First-principles data

* RbCu2F4 (I41/a, no. 88): r²SCAN calculated energy band gap 0.00 eV
* Lu2FeTiO6 (P-1): HSE calculated energy band gap 2.58 eV
* La4Bi3Sb (P2/c, no. 13): HSE calculated energy band gap 0.00 eV
* Li2CrF6 (P21/c, no. 14): HSE calculated energy band gap 3.15 eV
* UPu2Cl8 (C2/m, no. 12): r2SCAN+rVV10 calculated energy band gap 0.00 eV
* Na2MnCr2O6 (C2/m, no. 12): HSE calculated energy band gap 3.31 eV
* AcUS4 (C2/c, no. 15): HSE calculated energy band gap 2.36 eV
* BaZrGe3O9 (P-6c2, no. 188): r²SCAN calculated energy band gap 4.45 eV
* AgMgInSe3 (Cm, no. 8): HSE calculated energy band gap 1.21 eV
* TiPd5Sn (P4/mmm, no. 123): HSE calculated energy band gap 0.00 eV
* Ba2Rh3IrSb4 (P-4m2): HSE calculated energy band gap 0.00 eV
* Li2PaTe3 (C2/m, no. 12): HSE calculated energy band gap 1.93 eV
* Hf4Co (I4/m, no. 87): r²SCAN calculated energy band gap 0.00 eV
* NaTl2GaF6 (Fm-3m, no. 225): HSE calculated energy band gap 5.59 eV
* K2Sn(NH2)6 (R-3, no. 148): HSE calculated energy band gap 3.84 eV
* Li2CrTi2S6 (C2/m): r²SCAN calculated energy band gap 0.22 eV